Task: estimate the DFT (r2SCAN) result for the (1-10) surface of MnGa3Nb11WO36 in P1.
Answer: surface formation energy 0.76 J/m2

Task: estimate the DFT (r2SCAN) result for lanthanum monophosphide(10-10) surface in P6<sub>3</sub>/mmc.
Answer: surface formation energy 0.86 J/m2

Q: What does DFT (r2SCAN) give for ZnCuLi<sub>2</sub>(311) surface in Fm-3m?
A: The surface formation energy is 0.81 J/m2.

Task: estimate the DFT (r2SCAN) result for the (11-20) surface of LaPdIn in P-62m.
Answer: surface formation energy 1.06 J/m2